Within r2SCAN with half a core hole, an O atom (neighbours Zn at 1.88 Å (which has 4 O), Zn at 2.04 Å (4 O), In at 2.12 Å (6 O), Zn at 2.14 Å (5 O)) in amorphous InGaZnO_x (In/Ga/Zn molar ratio 1/1/2) (no defects, quench #6, broadening = 1 eV, energy calibrated to expt. ZnO peak) (remark: not checked against measurements; a learned potential made the glass) is found to have a X-ray absorption cross-section σ at O K-edge peak 1 of 3 of 0.99 Mb, an oxygen K-edge photoabsorption cross section at peak 2 of 3 of 0.97 Mb and a photoabsorption cross-section σ at the 3rd of 3 O K-edge peaks of 0.42 Mb.

Within hybrid DFT (HSE06), Mg_In–Ti_In in bixbyite diindium trioxide (charge +1, spin 1/2, on the In site with 6 O at a mean 2.18 Å and the In site with 6 O at a mean 2.19 Å, about C1 symmetry, nucleus: In with 6 O at 2.15 to 2.32 Å, 3.65 Å from the atom with the most spin) (remark: a lower, rearranged state exists; the isotropic part lacks core polarization) is found to have a ¹¹⁵In isotropic hyperfine constant of -21.2 MHz and an axial component of the ¹¹⁵In hyperfine tensor, (A∥ − a_iso)/2 of -0.80 MHz.

Within r2SCAN + T-matrix and Boltzmann transport, a Pd_Mg center in MgO (magnesium monoxide) (space group Fm-3m) (q = +2, without phonon-carrier scattering) (remark: this method missed its lab check on dopants that give free carriers; the defect's scattering is probably a little low) is found to have a phonon thermal conductivity at 300 K and a defect density of 1 × 10¹⁷ cm⁻³ of 53.8 W/m·K, a 300 K lattice thermal conductivity at a defect density of 1E18 cm-3 of 53.5 W/m·K, a κ_ph (T = 300 K, n_def = 1 × 10¹⁹ cm⁻³) of 51.5 W/m·K, a κ_ph (T = 300 K, N_def = 1 × 10²⁰ cm⁻³) of 40.0 W/m·K and a 300 K lattice thermal conductivity at a defect density of 1E21 cm-3 of 18.6 W/m·K.

Within r2SCAN on HSE06 geometries, Hf on Si's site next to a vacancy of N in β-Si3N4 (space group P63/m) (charge 0, spin 1/2, on the N site with 3 Si at a mean 1.73 Å, about Cs symmetry, nucleus: N with 3 Si at 1.72 to 1.73 Å, 3.82 Å from the atom with the most spin, mean of 2 alike) is found to have a ¹⁴N quadrupole coupling constant e²qQ/h of -2.19 MHz and a Voronoi spin population of the atom of 0.014 electrons.

An In atom (bonded to 6 O at 2.04 to 2.33 Å) in amorphous In-Ga-Zn oxide (In:Ga:Zn = 2:1:2) (defect-free, quenched sample 5) was studied in LAK on r2SCAN geometries (remark: such values missed their lab check, which had only other elements; a learned potential made the glass), where its nuclear quadrupole interaction constant C_Q(¹¹⁵In) equals 168 MHz.

N diffusion along the Cu(111)/Ru(0001) coincidence interface (13:12 coincidence cell, rotation angle 16.1°, Ru strained by -2.7% and -2.7%) was studied in DFT (PBEsol) (remark: the same calculation in r2SCAN missed its lab check; an idealized interface; metastable, as the host can rebuild around the defect), where its sum of migration energy along [-101] and any defect formation energy equals 1.24 eV, its sum of migration energy along [1-21] and any defect formation energy equals 1.24 eV, its activation energy difference relative to bulk diffusion, along the easiest direction equals 0.16 eV and its activation enthalpy of s·δ·D_gb relative to volume diffusion, lowest-energy direction equals -1.60 eV.

Within binary-encounter-Bethe (BEB) theory on G0W0 levels//ωB97X-D3(BJ), gaseous Cu(OtBu) (name: (tert-butoxo)copper) (remark: not checked against measurements) is found to have a maximum total electron-impact ionization cross section of 17.7 Å² and an E(σ_max) for electron-impact ionization of 86 eV.

Within RPBE, Mo substituting for W at the coincidence interface of tetragonal WSi2(110) with Ti-terminated TiN(111) (one solute atom per 0.71 nm², matched at 4:9 surface cells, rotated by 0.2°, TiN strained by 1.2% and 0.4%) (remark: not checked against measurements; an idealized interface, with no sites tried inside the TiN) is found to have an E_seg,min (from a substitutional site in bulk WSi2, negative if bound) of -0.06 eV.